Relaxed structures from a DFT study of the reaction Ge2H6(g) → GeH3* + GeH3* (dissociative adsorption; GeH3 goes to the Ge atom and GeH3 to the P atom) at the two atoms of one dimer (bare Ge and bare P) on otherwise H-covered Ge(001)-2×1

They can include metastable forms and reference structures, such as a clean host or a free molecule. Learned potentials proposed many of the starting structures, and made any amorphous part.

A slab (Ge113H52P, net moment 1 μB), relaxed in r2SCAN+rVV10 with the first 64 atoms held:
166
Lattice="16.001 0 0 0 16.001 0 0 0 27.5" pbc="T T F"
H 2 0.829 6
H 6 0.829 6
H 10.001 0.829 6
H 14.001 0.829 6
H 2 3.171 6
H 6 3.171 6
H 10.001 3.171 6
H 14.001 3.171 6
H 2 4.829 6
H 6 4.829 6
H 10.001 4.829 6
H 14.001 4.829 6
H 2 7.171 6
H 6 7.171 6
H 10.001 7.171 6
H 14.001 7.171 6
H 2 8.83 6
H 6 8.83 6
H 10.001 8.83 6
H 14.001 8.83 6
H 2 11.172 6
H 6 11.172 6
H 10.001 11.172 6
H 14.001 11.172 6
H 2 12.83 6
H 6 12.83 6
H 10.001 12.83 6
H 14.001 12.83 6
H 2 15.172 6
H 6 15.172 6
H 10.001 15.172 6
H 14.001 15.172 6
Ge 2 2 7
Ge 6 2 7
Ge 10.001 2 7
Ge 14.001 2 7
Ge 2 6 7
Ge 6 6 7
Ge 10.001 6 7
Ge 14.001 6 7
Ge 2 10.001 7
Ge 6 10.001 7
Ge 10.001 10.001 7
Ge 14.001 10.001 7
Ge 2 14.001 7
Ge 6 14.001 7
Ge 10.001 14.001 7
Ge 14.001 14.001 7
Ge 0 2 8.414
Ge 4 2 8.414
Ge 8.001 2 8.414
Ge 12.001 2 8.414
Ge 0 6 8.414
Ge 4 6 8.414
Ge 8.001 6 8.414
Ge 12.001 6 8.414
Ge 0 10.001 8.414
Ge 4 10.001 8.414
Ge 8.001 10.001 8.414
Ge 12.001 10.001 8.414
Ge 0 14.001 8.414
Ge 4 14.001 8.414
Ge 8.001 14.001 8.414
Ge 12.001 14.001 8.414
Ge 4.033 0 9.823
Ge 7.973 0 9.826
Ge 12.035 0 9.822
Ge 15.971 0 9.824
Ge 4.033 4.002 9.826
Ge 7.966 4 9.823
Ge 12.036 4 9.82
Ge 15.967 4.003 9.827
Ge 4.028 8 9.823
Ge 7.958 8 9.813
Ge 12.034 8 9.819
Ge 15.975 8 9.818
Ge 4.032 11.999 9.825
Ge 7.965 12.001 9.822
Ge 12.036 12.001 9.82
Ge 15.967 11.998 9.827
Ge 10.003 3.986 11.14
Ge 9.989 7.999 11.125
Ge 10.002 12.016 11.138
Ge 2.002 0 11.151
Ge 10.008 -0.001 11.153
Ge 2 4.002 11.152
Ge 2 8 11.153
Ge 2 12 11.152
Ge 6.002 0 11.323
Ge 14.001 0 11.323
Ge 6.003 4.004 11.331
Ge 13.995 4.007 11.33
Ge 5.998 7.999 11.32
Ge 14.009 7.999 11.309
Ge 6.002 12 11.329
Ge 13.995 11.995 11.33
Ge 2.003 2.001 12.514
Ge 10.01 1.999 12.515
Ge 2.001 6 12.518
Ge 9.993 6.002 12.48
Ge 1.999 10 12.517
Ge 9.994 9.998 12.475
Ge 2.002 14.001 12.514
Ge 10.007 14.001 12.518
Ge 6.003 2 12.787
Ge 14.001 2.003 12.786
Ge 6.001 6.013 12.797
Ge 13.995 6.019 12.789
Ge 5.998 9.99 12.79
Ge 13.996 9.982 12.786
Ge 6.005 14.001 12.789
Ge 14.001 13.999 12.785
Ge 11.849 9.901 14.046
Ge 0.12 2.001 14.072
Ge 3.884 2.001 14.076
Ge 8.126 1.999 14.068
Ge 11.888 2.027 14.082
Ge 0.113 6.002 14.074
Ge 3.881 6.004 14.087
Ge 8.137 6.002 14.073
Ge 11.848 6.1 14.052
Ge 0.113 10 14.073
Ge 3.879 9.998 14.084
Ge 8.135 10.007 14.06
Ge 0.119 14.001 14.072
Ge 3.883 14.001 14.075
Ge 8.125 14.002 14.077
Ge 11.888 13.975 14.082
Ge 0.752 0 15.333
Ge 3.247 0 15.335
Ge 8.761 0.003 15.334
Ge 11.257 0.001 15.336
Ge 0.749 4.001 15.335
Ge 3.246 4 15.341
Ge 8.765 3.997 15.325
Ge 11.259 4.062 15.33
Ge 0.737 8.001 15.334
Ge 3.226 8.001 15.342
Ge 8.953 8.012 15.266
Ge 11.262 11.937 15.324
Ge 0.749 12 15.334
Ge 3.245 12.002 15.337
Ge 8.768 11.998 15.326
P 11.365 8.004 15.398
H 6.171 6.092 16.683
H 0.216 -0.001 16.775
H 3.782 0 16.778
H 8.224 0.005 16.776
H 11.786 0.001 16.781
H 0.212 3.999 16.777
H 3.779 3.999 16.784
H 8.206 3.983 16.758
H 11.788 4.055 16.774
H 0.203 8 16.776
H 3.73 8.004 16.794
H 11.791 11.941 16.769
H 0.213 12.001 16.776
H 3.778 12.003 16.781
H 8.223 11.976 16.764
H 6.37 8.514 17.127
H 9.627 6.067 17.711
Ge 6.498 7.128 17.757
Ge 8.701 6.801 18.676
H 5.449 7.011 18.863
H 9.327 8.151 19.008
H 8.602 5.977 19.959

A slab (Ge113H52P, net moment 1 μB), relaxed in r2SCAN+rVV10 with the first 64 atoms held:
166
Lattice="16.001 0 0 0 16.001 0 0 0 27.5" pbc="T T F"
H 2 0.829 6
H 6 0.829 6
H 10.001 0.829 6
H 14.001 0.829 6
H 2 3.171 6
H 6 3.171 6
H 10.001 3.171 6
H 14.001 3.171 6
H 2 4.829 6
H 6 4.829 6
H 10.001 4.829 6
H 14.001 4.829 6
H 2 7.171 6
H 6 7.171 6
H 10.001 7.171 6
H 14.001 7.171 6
H 2 8.83 6
H 6 8.83 6
H 10.001 8.83 6
H 14.001 8.83 6
H 2 11.172 6
H 6 11.172 6
H 10.001 11.172 6
H 14.001 11.172 6
H 2 12.83 6
H 6 12.83 6
H 10.001 12.83 6
H 14.001 12.83 6
H 2 15.172 6
H 6 15.172 6
H 10.001 15.172 6
H 14.001 15.172 6
Ge 2 2 7
Ge 6 2 7
Ge 10.001 2 7
Ge 14.001 2 7
Ge 2 6 7
Ge 6 6 7
Ge 10.001 6 7
Ge 14.001 6 7
Ge 2 10.001 7
Ge 6 10.001 7
Ge 10.001 10.001 7
Ge 14.001 10.001 7
Ge 2 14.001 7
Ge 6 14.001 7
Ge 10.001 14.001 7
Ge 14.001 14.001 7
Ge 0 2 8.414
Ge 4 2 8.414
Ge 8.001 2 8.414
Ge 12.001 2 8.414
Ge 0 6 8.414
Ge 4 6 8.414
Ge 8.001 6 8.414
Ge 12.001 6 8.414
Ge 0 10.001 8.414
Ge 4 10.001 8.414
Ge 8.001 10.001 8.414
Ge 12.001 10.001 8.414
Ge 0 14.001 8.414
Ge 4 14.001 8.414
Ge 8.001 14.001 8.414
Ge 12.001 14.001 8.414
Ge 4.033 0 9.823
Ge 7.973 0 9.826
Ge 12.036 -0.001 9.822
Ge 15.971 0 9.824
Ge 4.032 4.002 9.825
Ge 7.967 4 9.823
Ge 12.037 4 9.821
Ge 15.966 4.004 9.828
Ge 4.029 8 9.823
Ge 7.958 8 9.812
Ge 12.034 8 9.819
Ge 15.974 8 9.818
Ge 4.031 11.999 9.825
Ge 7.966 12.002 9.822
Ge 12.036 12.001 9.821
Ge 15.965 11.998 9.827
Ge 10.003 3.987 11.14
Ge 9.989 7.998 11.125
Ge 10.002 12.013 11.141
Ge 2.002 0.001 11.151
Ge 2 4.003 11.153
Ge 1.999 8 11.152
Ge 1.999 12.001 11.15
Ge 10.009 15.998 11.151
Ge 6.003 0 11.322
Ge 14.002 0 11.322
Ge 6.003 4.003 11.328
Ge 13.995 4.009 11.333
Ge 5.998 7.998 11.32
Ge 14.009 8 11.31
Ge 6.002 12 11.326
Ge 13.994 11.992 11.333
Ge 2.004 2.002 12.514
Ge 10.012 1.997 12.512
Ge 2.001 6.002 12.518
Ge 9.993 6.003 12.481
Ge 1.996 10.001 12.514
Ge 9.993 9.995 12.479
Ge 2.002 14.002 12.513
Ge 10.007 14 12.518
Ge 6.004 2 12.785
Ge 14.002 2.002 12.784
Ge 6.002 6.009 12.794
Ge 13.995 6.023 12.794
Ge 5.999 9.991 12.786
Ge 13.994 9.979 12.792
Ge 6.005 14.001 12.788
Ge 14.001 13.999 12.785
Ge 0.12 2.001 14.071
Ge 3.885 2.002 14.077
Ge 8.127 1.995 14.064
Ge 11.89 2.025 14.08
Ge 0.116 6.006 14.077
Ge 3.882 6.005 14.085
Ge 8.136 5.998 14.071
Ge 11.845 6.105 14.055
Ge 11.845 9.897 14.053
Ge 0.115 9.998 14.076
Ge 3.879 10 14.074
Ge 8.131 10.003 14.063
Ge 0.12 14.002 14.072
Ge 3.884 14.002 14.074
Ge 8.125 14.001 14.076
Ge 11.888 13.974 14.082
Ge 0.753 0.001 15.333
Ge 3.248 0.001 15.335
Ge 8.761 0.001 15.333
Ge 11.258 0 15.335
Ge 0.749 4.002 15.334
Ge 3.245 4.002 15.339
Ge 8.773 3.993 15.316
Ge 11.264 4.061 15.325
Ge 0.751 8.003 15.341
Ge 3.243 8.006 15.341
Ge 8.932 8.005 15.281
Ge 11.26 11.937 15.325
Ge 0.75 12.001 15.333
Ge 3.246 12.002 15.334
Ge 8.767 11.997 15.326
P 11.348 8.003 15.407
H 6.154 6.285 16.537
H 0.216 0 16.775
H 3.783 0 16.778
H 8.224 0.006 16.775
H 11.786 0.001 16.781
H 0.214 3.998 16.776
H 3.773 4.001 16.784
H 8.226 3.972 16.753
H 11.787 4.051 16.772
H 0.216 8.002 16.783
H 3.773 8.018 16.784
H 11.788 11.944 16.77
H 0.216 12.002 16.776
H 3.782 12 16.776
H 8.221 11.98 16.764
H 9.642 6.095 17.842
Ge 6.357 6.056 18.036
H 6.103 4.581 18.329
Ge 8.565 6.68 18.752
H 5.316 6.882 18.787
H 8.721 8.197 18.776
H 8.79 6.146 20.166

A slab (Ge113H52P, net moment 1 μB), relaxed in r2SCAN+rVV10 with the first 64 atoms held:
166
Lattice="16.001 0 0 0 16.001 0 0 0 27.5" pbc="T T F"
H 2 0.829 6
H 6 0.829 6
H 10.001 0.829 6
H 14.001 0.829 6
H 2 3.171 6
H 6 3.171 6
H 10.001 3.171 6
H 14.001 3.171 6
H 2 4.829 6
H 6 4.829 6
H 10.001 4.829 6
H 14.001 4.829 6
H 2 7.171 6
H 6 7.171 6
H 10.001 7.171 6
H 14.001 7.171 6
H 2 8.83 6
H 6 8.83 6
H 10.001 8.83 6
H 14.001 8.83 6
H 2 11.172 6
H 6 11.172 6
H 10.001 11.172 6
H 14.001 11.172 6
H 2 12.83 6
H 6 12.83 6
H 10.001 12.83 6
H 14.001 12.83 6
H 2 15.172 6
H 6 15.172 6
H 10.001 15.172 6
H 14.001 15.172 6
Ge 2 2 7
Ge 6 2 7
Ge 10.001 2 7
Ge 14.001 2 7
Ge 2 6 7
Ge 6 6 7
Ge 10.001 6 7
Ge 14.001 6 7
Ge 2 10.001 7
Ge 6 10.001 7
Ge 10.001 10.001 7
Ge 14.001 10.001 7
Ge 2 14.001 7
Ge 6 14.001 7
Ge 10.001 14.001 7
Ge 14.001 14.001 7
Ge 0 2 8.414
Ge 4 2 8.414
Ge 8.001 2 8.414
Ge 12.001 2 8.414
Ge 0 6 8.414
Ge 4 6 8.414
Ge 8.001 6 8.414
Ge 12.001 6 8.414
Ge 0 10.001 8.414
Ge 4 10.001 8.414
Ge 8.001 10.001 8.414
Ge 12.001 10.001 8.414
Ge 0 14.001 8.414
Ge 4 14.001 8.414
Ge 8.001 14.001 8.414
Ge 12.001 14.001 8.414
Ge 4.034 0 9.823
Ge 7.974 0 9.826
Ge 12.035 0 9.822
Ge 15.971 0 9.824
Ge 4.032 4.002 9.825
Ge 7.966 3.999 9.822
Ge 12.036 4 9.821
Ge 15.966 4.003 9.827
Ge 4.029 8 9.823
Ge 7.959 8.001 9.812
Ge 12.034 8 9.82
Ge 15.974 8.001 9.818
Ge 4.032 11.999 9.825
Ge 7.966 12.002 9.822
Ge 12.037 12 9.821
Ge 15.966 11.998 9.827
Ge 2.002 0 11.15
Ge 10.002 3.987 11.14
Ge 9.989 8.001 11.127
Ge 10.002 12.014 11.14
Ge 10.008 0 11.153
Ge 1.999 4.001 11.151
Ge 1.999 8.001 11.151
Ge 1.999 12 11.151
Ge 6.003 0 11.322
Ge 14.002 0 11.323
Ge 6.003 4.001 11.326
Ge 13.995 4.008 11.333
Ge 6 8.001 11.319
Ge 14.009 8 11.311
Ge 6.003 12.001 11.326
Ge 13.996 11.992 11.333
Ge 2.003 2 12.513
Ge 10.009 2 12.516
Ge 1.998 6.001 12.515
Ge 9.992 6.002 12.48
Ge 1.998 10 12.515
Ge 9.992 9.999 12.482
Ge 2.003 14.001 12.513
Ge 10.008 14.002 12.516
Ge 6.005 2 12.787
Ge 14.001 2.002 12.786
Ge 6.002 6.009 12.788
Ge 13.996 6.021 12.793
Ge 6.002 9.993 12.788
Ge 13.996 9.979 12.793
Ge 6.006 14.002 12.787
Ge 14.001 13.999 12.785
Ge 0.12 2.001 14.072
Ge 3.885 2 14.073
Ge 8.127 2 14.073
Ge 11.888 2.027 14.082
Ge 0.118 6.005 14.079
Ge 3.882 6.002 14.075
Ge 8.134 5.997 14.069
Ge 11.846 6.101 14.052
Ge 11.846 9.9 14.054
Ge 0.118 9.996 14.079
Ge 3.882 9.999 14.076
Ge 8.133 10.005 14.07
Ge 0.12 14.001 14.072
Ge 3.885 14.001 14.073
Ge 8.127 14.002 14.074
Ge 11.888 13.975 14.079
Ge 0.753 0 15.333
Ge 3.249 0 15.334
Ge 8.761 0 15.334
Ge 11.258 0 15.334
Ge 0.752 4 15.334
Ge 3.248 4 15.334
Ge 8.767 4 15.329
Ge 11.261 4.062 15.33
Ge 0.757 8.001 15.343
Ge 3.251 8.001 15.339
Ge 8.928 8 15.281
Ge 11.262 11.941 15.329
Ge 0.752 12.001 15.334
Ge 3.248 12.001 15.335
Ge 8.767 12.002 15.331
P 11.353 7.999 15.396
H 0.217 -0.001 16.775
H 3.784 0.001 16.776
H 8.226 0 16.776
H 11.787 0 16.779
H 0.218 3.997 16.777
H 3.783 4.002 16.776
H 8.213 4.003 16.764
H 11.795 4.05 16.773
H 0.222 8 16.785
H 3.793 8.001 16.779
H 0.218 12.002 16.777
H 3.784 12 16.777
H 8.215 11.998 16.766
H 11.799 11.959 16.77
H 9.774 6.092 17.704
H 10.072 9.952 17.669
H 7.938 9.181 18.654
Ge 9.454 9.162 18.819
Ge 10.277 6.907 18.893
H 11.8 6.881 18.894
H 9.803 9.876 20.124
H 9.774 6.235 20.17
